DFT results

Calculations on the (011) face of rhodium silicide Rh₃Si₄ (Pnma) (top layer Si, then RhSi) with r2SCAN yield a γ_surf of 1.52 J/m².
Calculations on the (010) face of calcium bismuth platinum oxide Ca₂BiPtO₆ (P2₁/c) (top layer O, then O and CaO) with r2SCAN yield a γ_surf of 1.08 J/m².
With r2SCAN, we obtain for the (010) face of barium zinc oxide Ba₂ZnO₃ (C2/c) (top layer half a layer of Zn₄O₂, then Ba₂O₃) a γ_surf of 0.75 J/m².
Calculations on the (001) face of pekovite (SrSi₂B₂O₈) (top layer 2 O, then SrB₂O) with r2SCAN yield a γ_surf of 0.91 J/m².
With r2SCAN, we obtain for the (01-12) face of NASICON-type SrMo₂(PO₄)₃ (top layer half a layer of Sr, then O) a γ_surf of 0.95 J/m².
With r2SCAN, we obtain for the (130) surface of Sc4GeS2 (Cmcm) (ending in ScGe over 2 Sc) a γ_surf of 0.91 J/m².
Calculations on the (10-10) face of Y-Mg-Zn compound YMgZn (P-62m) (top layer Y, then Zn) with r2SCAN yield a γ_surf of 1.33 J/m².
With r2SCAN, we obtain for the (100) face of Y-Co compound Y₃Co₂ (Pnnm) (top layer Y, then Co) a γ_surf of 0.97 J/m².
With r2SCAN, we obtain for the (100) surface of UCo (I213) (ending in Co over U) a γ_surf of 2.41 J/m².
With r2SCAN, we obtain for the (100) face of orthorhombic perovskite GdGaO₃ (top layer 2 O, then Gd) a γ_surf of 1.39 J/m².
Calculations on the (110) face of NaCl-type SnSe (top layer half a layer of SnSe, then SnSe) with r2SCAN+rVV10 yield a γ_surf of 0.35 J/m².
With r2SCAN, we obtain for the (100) face of cubic SrTiO₃ (Pm-3m) (top layer half a layer of TiO₂, then SrO) a γ_surf of 1.38 J/m².
With r2SCAN, we obtain for the (0001) face of vanadium carbide V₂C (P-3m1) (top layer V, then C) a γ_surf of 2.96 J/m².
Calculations on the (010) face of manganese niobium oxide MnNbO₄ (C2/m) (top layer MnNbO₄, then MnNbO₄) with r2SCAN+U yield a γ_surf of 0.87 J/m².
Calculations on the (100) face of strontium tin phosphide SrSnP (P4/nmm) (top layer SrSnP, then SrSnP) with r2SCAN+rVV10 yield a γ_surf of 0.87 J/m².
Calculations on the (100) surface of PSe (P21/c) (ending in Se over PSe) with r2SCAN+rVV10 yield a γ_surf of 0.13 J/m².
With r2SCAN, we obtain for the (111) face of cubic spinel ZnIn₂O₄ (top layer half a layer of In, then Zn) a γ_surf of 1.64 J/m².
Calculations on the (111) surface of ThIn3 (Pm-3m) (ending in ThIn3 over ThIn3) with r2SCAN yield a γ_surf of 0.83 J/m².
With r2SCAN, we obtain for the (11-22) face of lanthanum cobalt boride LaCo₄B (P6/mmm) (top layer Co, then 2 Co) a γ_surf of 1.66 J/m².
With r2SCAN+rVV10, we obtain for the (10-1) surface of Nb2PdSe6 (C2/m) (ending in Se over Se and Nb) a γ_surf of 0.36 J/m².
Calculations on the (001) face of Tl₃PS₄ (Pnma) (top layer S, then 2 Tl) with r2SCAN+rVV10 yield a γ_surf of 0.35 J/m².
With r2SCAN, we obtain for the (100) surface of CaCrO4 (I41/amd) (ending in O over CaCrO2) a γ_surf of 0.37 J/m².
With r2SCAN, we obtain for the (111) face of scandium ruthenium carbide ScRu₃C (Pm-3m) (top layer half a layer of C, then ScRu₃) a γ_surf of 2.58 J/m².
Calculations on the (10-11) surface of HoGa2 (P6/mmm) (ending in Ga over Ho) with r2SCAN yield a γ_surf of 1.14 J/m².